rev-vdW-DF2 run on Sn3As4 in Fd-3m finished: ΔEf = 0.17 eV atom⁻¹
PBEsol run on B2 AuTi in Pm-3m finished: ΔEf = -0.35 eV atom⁻¹
PET-MAD-S 1.6 (machine-learned potential) run on GePb4Sn in P3m1 finished: ΔEf = 0.19 eV atom⁻¹
PBE run on In4ClSe2S in Cm finished: ΔEf = -0.41 eV atom⁻¹
LDA run on double perovskite O6Pb2SbSc finished: ΔEf = -2.24 eV atom⁻¹
revPBE run on HfVN2 in Imm2 (remark: doubtful: it includes the strain energy of another functional's geometry) finished: ΔEf = -1.03 eV atom⁻¹
PET-OMAD-S (machine-learned potential) run on BN in Fmm2 (remark: doubtful: it includes the strain energy of another functional's geometry) finished: ΔEf = -1.35 eV atom⁻¹ [measured: BN (phase not stated): formation enthalpy = -60.1 kcal/mol (298 K, mean of calorimetric and equilibrium measurements)]
PBEsol run on cubic SrTiO3 in Pm-3m finished: ΔEf = -3.28 eV atom⁻¹ [measured: formation enthalpy = -1672.4 kJ/mol (298 K)]
SevenNet-0 (machine-learned potential) run on Be3HgS4 in Cm finished: ΔEf = -0.69 eV atom⁻¹
WC run on NiTi2 in Fm-3m finished: ΔEf = 0.08 eV atom⁻¹ [measured: NiTi2 (Fd-3m): formation enthalpy = -83.68 kJ/mol, or -0.2891 eV/atom (298 K)]
BLYP+D3(BJ) run on TlGa3AlAs5 in R3m finished: ΔEf = -0.27 eV atom⁻¹
PBE run on WC-type NTa finished: ΔEf = -1.13 eV atom⁻¹ [measured: NTa (phase not stated): formation enthalpy = -242.62 kJ/mol (298 K)]
PBEsol run on GaO8V4 in F-43m finished: ΔEf = -2.30 eV atom⁻¹
LDA run on NbS4Se4VW2 in P-6m2 (remark: doubtful) finished: ΔEf = -0.88 eV atom⁻¹
LDA run on Ba2SSe5Zr2 in Amm2 (remark: doubtful: it includes the strain energy of another functional's geometry) finished: ΔEf = -1.65 eV atom⁻¹
MACE-MPA-0 (machine-learned potential) run on SmNiFeSn2 in I-4m2 finished: ΔEf = -0.29 eV atom⁻¹